First-principles data

At the r²SCAN level, ordered InP$_{0.25}$As$_{0.25}$Sb$_{0.5}$ (I$\bar{4}$2m, tetragonal) shows an a of 6.277 Å, a unit-cell parameter c of 12.59 Å, a crystallographic density D$_x$ of 5.414 g/cm3, a mean distance to the closest neighbouring atom of 2.664 Å and an average distance from In to its 4 nearest neighbors of 2.723 Å.
Experiment gives MgSnO3 (phase not stated) an optical gap of 3.38 eV (film, direct allowed, spray-deposited from 1:1 Mg:Sn solution, annealed at 500 C, Tauc plot). At the GW (G0W0@r2SCAN) level, MgSnO3 (P21/m) (on the lattice of MgGeO3) shows a theoretical VBM–CBM gap of 3.85 eV.
According to HSE, MgGaAlSeSTe2 (P1) has a theoretical E$_g$ (direct) of 2.798 eV.
As measured, BiAsO4 (I41/a) has a refractive index of 2.2 (β, at 589 nm, only one index listed). At the G0W0+BSE level, scheelite-type bismuth(III) arsenate shows a n(589 nm) with excitonic effects of 2.282.
At the GGA-PBEsol level, CsCl-type AlIr shows a maximum zone-centre vibrational frequency of the computational cell of 347.1 1/cm, a Poisson's ratio ν$_H$ in the Hill approximation of 0.302, a longitudinal wave speed c$_L$ in a polycrystal of 5.413 km/s, a S-wave velocity of the polycrystalline material of 2.881 km/s and a Debye temperature from elastic constants of 403.8 K.
According to GGA-PBEsol, Zr$_3$C (Immm, orthorhombic) has a formation energy from the elements of -0.44 eV per atom.
According to vdW-DF3-opt1, NiAuTe (F$\bar{4}$3m, cubic) has an average volume per atom of 19.0 Å³ per atom.
According to r²SCAN, MoNiAu$_2$ (P4mm, tetragonal) has a N(E) within ~0.2 eV of E$_F$ of 0.679 states/eV per atom, a mean Fermi velocity ⟨v$_F$⟩ of 4.028 10⁵ m/s, a Drude ħω_p (rms average over x, y and z) of 5.143 eV, an in-plane Drude plasma frequency of 5.486 eV, a bare c-axis plasma frequency ω$_p$,c of 4.376 eV and an orientation-averaged ρλ product of 9.508 10⁻¹⁶ Ω m².
According to PBEsol+SOC, NbW2Au3 (P4/mmm) (remark: doubtful: it includes the strain energy of another functional's geometry) has a formation energy from the elements of 0.21 eV per atom.
According to GGA-PBEsol, Ru$_4$Cu$_3$NiP$_4$ (P$\bar{4}$3m, cubic) (remark: doubtful) has a N(E) within ~0.4 eV of E$_F$ of 0.404 states/eV per atom.
According to r2SCAN+D3(BJ), Ba$_3$GeO$_5$ (P$\bar{4}$3m, cubic) has an electron effective mass of 0.41 m0.
At the DFT-LDA level, YScInAl (P4mm, tetragonal) shows an average volume per atom of 21.4 Å³ per atom.